GGA-PBEsol predicts that a (10-10) slab of Rh3Ru in No. 194 (9.3 Å thick film) has a surface energy of 2.68 J m⁻².
r²SCAN predicts that a substitutional aluminum impurity at the iron site (AlFe) in cubic perovskite strontium ferrate(IV) (site fraction 1/8) has a unit-cell parameter a of 3.815 angstrom, an average nearest-neighbor distance at the 6-coordinate dopant site of 1.932 angstrom and a per-atom volume change ΔV/V_0 of -0.877 %.
HSE gives a film, in (100) orientation, of GaNi4Pt4 (film thickness ~8 Å, plane indexed on the ordered lattice, Co replacing the outermost Ni atoms) a D(E) averaged from about 0.2 eV below to about 0.2 eV above E_F of 0.288 states/eV per atom, a spin polarisation of the electronic states near the Fermi level of 5.56 % and a max. atomic spin moment m_s of 2.252 μ_B.
GGA-PBEsol predicts that a (001) slab of Co2Mn in No. 63 (9.7 Å thick film) (remark: doubtful) has a D(E) averaged from about 0.2 eV below to about 0.2 eV above E_F of 1.414 states/eV per atom, a spin polarisation of the electronic states near the Fermi level of -2.53 % and a max. atomic spin moment m_s of 1.753 μ_B.
HSE predicts that TaVGe in Pnma has a calculated E_g of 0.00 eV.
LDA predicts that a substitutional antimony impurity at the silicon site (SbSi) in KCsSiH6 in No. 216 (site fraction 1/8) has a calculated largest energy gap near the Fermi level of 1.202 eV and a calculated electronic gap between occupied and empty levels of 0.000 eV.
GGA-PBEsol gives a neutral Sc vacancy in ScPt2Zn in I4/mmm (32-atom cell, from the pure elements) a defect formation energy of 3.68 eV.
SevenNet-l3i5 (machine-learned potential) gives a substitutional strontium impurity at the calcium site (SrCa) in Cu3CaS3 in No. 148 (site fraction 1/8) a substitution energy of 0.13 eV.
GGA-PBEsol gives a substitutional scandium impurity at the tantalum site (ScTa) in MoTaZr2C4 in No. 1 (site fraction 1/4) a D(E) averaged from about 0.4 eV below to about 0.4 eV above E_F of 0.352 states/eV per atom.
TM predicts that a neutral uranium monovacancy (VU) in rubidium uranate in No. 139 (relative to the pure elements, supercell of 35 atoms) (remark: doubtful: it includes the strain energy of another functional's geometry) has a defect formation energy of 19.89 eV.
SevenNet-0 (machine-learned potential) gives a neutral silicon monovacancy (VSi) in Hf3C2Si in No. 194 (relative to the pure elements, supercell of 36 atoms) a defect formation energy of 1.64 eV.
r2SCAN+D3(BJ)-ATM predicts that RuKO3 in No. 14 has a max. atomic spin moment m_s of 0.484 μ_B.
HSEsol gives a film, in (0001) orientation, of Co3Nb (approx. thickness 14 Å, Ir instead of the outermost Co) a work function φ of 5.66 eV.
optPBE-vdW gives a neutral iridium monovacancy (VIr) (site 2 of 3) in In3Ir5 in No. 65 (calculated in a cell of 32 atoms) a D(E) averaged from about 0.4 eV below to about 0.4 eV above E_F of 0.889 states/eV per atom.
PET-OMAD-S (machine-learned potential) predicts that the (11-20) surface of Hg2ZnTe3 in P3m1 (9.0 Å film) has a surface energy of 0.17 J m⁻².
HSE predicts that a neutral indium-on-antimony antisite (InSb) (next to 6 In and 2 Sb) in In6AsSb5 in No. 38 (relative to the pure elements, supercell of 24 atoms) (remark: doubtful: it includes the strain energy of another functional's geometry) has a defect formation energy of 0.23 eV.
HSE06+D3 gives a sheet of ScTaS4 in P2/m (2 layers) an EA of 5.85 eV.
GGA-PBEsol gives a (10-10) slab of BiCuCa in No. 186 (11.9 Å thick film) (remark: doubtful: the cells may differ in a second way, such as a distortion that only some of them made, so their differences needn't come from the stated change) a D(E) averaged from about 0.2 eV below to about 0.2 eV above E_F of 0.183 states/eV per atom.
OFR2 gives a neutral indium-on-scandium antisite (InSc) in InHfSc2C in No. 123 (calculated in a cell of 30 atoms) a D(E) averaged from about 0.4 eV below to about 0.4 eV above E_F of 0.413 states/eV per atom.
r²SCAN gives a (101) slab of TiZr2O6 in No. 136 (8.5 Å thick film) a VBM depth below vacuum of 8.08 eV.
GGA-PBEsol predicts that Ca2RuZn3 in R-3m has a unit-cell parameter a of 5.397 angstrom and a unit-cell edge length c of 12.95 angstrom.
PET-OMat-S (machine-learned potential) gives a neutral Co vacancy in WCo2Ni in P4/mmm (32-atom cell, from the pure elements) a defect formation energy of 1.91 eV.
r2SCAN+rVV10 predicts that a neutral arsenic monovacancy (VAs) (site 2 of 2) in PbCuAsS3 in No. 31 (calculated in a cell of 24 atoms) (remark: doubtful: the moment doesn't fit the electron count, so bands are partly filled on this k-mesh) has a net spin magnetization integrated over the cell of 2.088 μ_B and a max. atomic spin moment m_s of 0.296 μ_B.
HSE predicts that a neutral Cs vacancy in CsCuCdSe2 in C2/m (30-atom cell, from the pure elements) (remark: doubtful: it includes the strain energy of another functional's geometry) has a defect formation energy of 3.72 eV.